HSE06 gives CrAsS [Pca2_1] a calculated smallest direct gap of 2.19 eV.

GW (G₀W₀@r2SCAN) gives Al2MgCa4Si3O14 [P1] a calculated smallest direct gap of 7.74 eV, a quasiparticle residue at the top of the valence band of 0.79 and a spectral weight of the quasiparticle peak at the CBM of 0.86.

HSE06 gives Ge4SiSe6 [Cc] a calculated smallest direct gap of 1.82 eV and a calculated Eg (with SOC) of 1.62 eV.

HSE06 predicts that HfH2S [R3m] has a calculated smallest direct gap of 1.18 eV, a calculated Eg (with SOC) of 1.00 eV and a calculated smallest same-k valence-to-conduction gap with SOC of 1.05 eV.